Calculated properties

Formula & Space group & System & Functional & Remark & Result \\
\hline
ordered InP₀.₇₅As₀.₂₅ & Cm & - & PBEsol+D3 & doubtful: the gap is so narrow that the bands may be inverted & hole mass (harmonic mean over directions) 0.068 m_e \\
YTiAl2O6 & R3 & - & r2SCAN & - & hole mass (harmonic mean over directions) 7.023 m_e; largest spin moment on one atom 0.810 μB \\
Bi₂ZrWO₈ & C2 & biaxial ε_∥ = +2.4%, (010) plane & PBEsol & - & hole mass (harmonic mean over directions) 0.848 m_e; energy relative to the unstrained cell 12.06 meV/atom; mean in-plane stress, positive in tension 6.174 GPa \\
ScGe₂SbTe₅ & P3m1 & - & rev-vdW-DF2 & - & hole mass (harmonic mean over directions) 0.126 m_e \\
Sr2HfTiO6 & Amm2 & - & r2SCAN & doubtful & hole mass (harmonic mean over directions) 1.403 m_e \\
Mg₃ZnS₃Se & Pmm2 & (001) biaxial strain, ε_∥ = -3%, ε_⊥ = 0 & PBEsol & doubtful & hole mass (harmonic mean over directions) 0.844 m_e \\
Ga₃P₂As & P3m1 & biaxial ε_∥ = -0.8%, (0001) plane & PBEsol & - & hole mass (harmonic mean over directions) 0.171 m_e; energy relative to the unstrained cell 1.670 meV/atom; mean in-plane stress, positive in tension -1.498 GPa \\
Ge3Si3N8 & Cc & - & PBE+D3(BJ) & doubtful & hole mass (harmonic mean over directions) 1.322 m_e \\
Sc5InN6 & C2/m & - & PBEsol & - & hole mass (harmonic mean over directions) 0.496 m_e \\
ScYO₃ & R3c & - & mBJ & doubtful & hole mass (harmonic mean over directions) 2.961 m_e \\
Y₂GeSiO₇ & Cm & +1.5% uniaxial deformation along [001] & LDA & doubtful & hole mass (harmonic mean over directions) 3.015 m_e \\
Cd₂Zn₂S₃Se & R3m & - & r2SCAN & - & hole mass (harmonic mean over directions) 0.435 m_e \\